crystal  case  functional  remark  initial-state O 1s binding-energy shift (relative to its element's mean in the defect-free film) [eV]  initial-state O 1s binding-energy shift (relative to the same atom without the defect) [eV]
amorphous In-Ga-O with In:Ga = 1:5  O atom (bonded to 3 Ga; 3.08 Å from the defect) at an O vacancy (charge 0; the missing O was bonded to 3 Ga; nearest metals Ga at 1.4 Å, Ga at 1.8 Å, Ga at 2.2 Å, Ga at 3.4 Å and Ga at 3.4 Å)  r2SCAN  not checked against measurements; a learned potential made the glass; with the core hole its sign may differ  0.24  -0.22
amorphous InGaZnO_x (In/Ga/Zn molar ratio 1/2/1)  O atom (bonded to 2 In, 1 Ga and 1 Zn; 2.96 Å from the defect) at an O vacancy with one H 3.9 Å away (charge -1; as H on metal; the missing O was bonded to 1 In and 2 Ga; the metals nearest to the vacant site are In at 1.4 Å, Ga at 1.7 Å, Zn at 2.2 Å, Ga at 2.8 Å and Zn at 3.6 Å)  r2SCAN  not checked against measurements; a learned potential made the glass; metals trap two of the electrons, and in HSE06 such forms are almost never as stable as charge +1; without the cell's charged background, about 0.2 eV higher per unit of positive charge; with the core hole its sign may differ  0.19  0.44
amorphous In-Ga-O with In:Ga = 2:1  O atom (bonded to 2 In and 1 Ga; 3.82 Å from the defect) at interstitial H (charge -1; as a hydroxyl; nearest metals Ga at 2.5 Å, In at 2.5 Å, In at 2.9 Å, In at 2.9 Å and Ga at 2.9 Å)  r2SCAN  not checked against measurements; a learned potential made the glass; metals trap two of the electrons, and in HSE06 such forms are almost never as stable as charge +1; includes a lasting rearrangement of the glass; without the cell's charged background, about 0.2 eV higher per unit of positive charge; with the core hole its sign may differ  0.14  0.18
amorphous InGaZnO_x (In/Ga/Zn molar ratio 3/1/2)  O atom (bonded to 3 In and 1 Zn; 3.95 Å from the defect) at interstitial H (charge -1; as a hydroxyl; nearest metals Ga at 2.3 Å, In at 2.6 Å, In at 2.8 Å, In at 2.8 Å and Ga at 3.0 Å)  r2SCAN  not checked against measurements; a learned potential made the glass; it may ionize in a larger cell; metals trap two of the electrons, and in HSE06 such forms are almost never as stable as charge +1; without the cell's charged background, about 0.2 eV higher per unit of positive charge; with the core hole its sign may differ  0.40  0.18
amorphous Ga-Zn oxide (Ga:Zn = 1:5)  O atom (bonded to 1 Ga and 3 Zn; 2.77 Å from the defect) at an O vacancy holding two H (charge 0; as two H on metals; the missing O was bonded to 1 Ga and 3 Zn; nearest metals Zn at 1.6 Å, Ga at 2.0 Å, Zn at 2.2 Å, Zn at 2.3 Å and Ga at 3.3 Å)  r2SCAN  not checked against measurements; a learned potential made the glass; with the core hole its sign may differ  0.21  -0.10
amorphous Ga-Zn oxide (Ga:Zn = 1:1)  O atom (bonded to 4 Zn; 2.83 Å from the defect) at an O vacancy (charge +2; the missing O was bonded to 2 Ga and 2 Zn; nearest metals Ga at 1.9 Å, Zn at 2.2 Å, Zn at 2.3 Å, Ga at 3.3 Å and Zn at 3.6 Å)  r2SCAN  not checked against measurements; a learned potential made the glass; includes a lasting rearrangement of the glass; without the cell's charged background, about 0.2 eV higher per unit of positive charge; with the core hole its sign may differ  -0.22  0.17
amorphous In-Ga-Zn oxide (In:Ga:Zn = 2:3:1)  O atom (bonded to 2 In and 1 Ga; 2.62 Å from the defect) at interstitial H (charge -1; as H on metal; nearest metals Ga at 1.7 Å, In at 1.9 Å, Ga at 2.8 Å, Ga at 3.0 Å and Ga at 3.0 Å)  r2SCAN  not checked against measurements; a learned potential made the glass; usually not the lowest form at this charge; without the cell's charged background, about 0.2 eV higher per unit of positive charge; with the core hole its sign may differ  0.23  0.19
amorphous In-Zn-O with In:Zn = 1:2  O atom (bonded to 2 In and 2 Zn; 3.64 Å from the defect) at interstitial H (charge -1; as a hydroxyl; nearest metals Zn at 2.3 Å, Zn at 2.4 Å, In at 2.8 Å, Zn at 3.0 Å and In at 3.0 Å)  r2SCAN  not checked against measurements; a learned potential made the glass; it may ionize in a larger cell; metals trap two of the electrons, and in HSE06 such forms are almost never as stable as charge +1; without the cell's charged background, about 0.2 eV higher per unit of positive charge; with the core hole its sign may differ  0.05  -0.38